First-principles data

strontium tantalum titanium oxide Sr2TaTiO6 (No. 225)
functional: SevenNet-0 (machine-learned potential)
remark: doubtful: the cell and its end members may not have kept one structure
mixing energy relative to SrTiO3 and SrTaO3 in the Pm-3m structure: -49.15 meV atom⁻¹

scandium yttrium aluminum nitride ScYAl2N4 (No. 156)
functional: GGA-PBE
a-axis lattice constant: 3.411 Å
lattice parameter c: 10.67 Å
mass per unit volume: 3.765 g/cm^3
mean NN distance: 1.974 Å
mean interatomic distance between scandium and its 4 nearest neighbouring atoms: 2.075 Å